Computed values

PET-OMAD-S (machine-learned potential) gives ZnGa2SnN4 (Pmm2) (remark: without LO-TO splitting) a highest zone-center phonon frequency of 668 cm⁻¹.
r2SCAN predicts that TaTi4C5 (I4/m) has a lattice constant a of 6.886 Å, a lattice constant c of 4.363 Å, a density of 6.941 g/cm³ and a mean distance to the nearest neighbour of 2.163 Å.
PBEsol gives TiNbGa6 (P4/mmm) (remark: without LO-TO splitting) a highest zone-center phonon frequency of 282 cm⁻¹.
WC predicts that Mg2SeTe (R-3m) has a mean electron effective mass of 0.24 electron masses.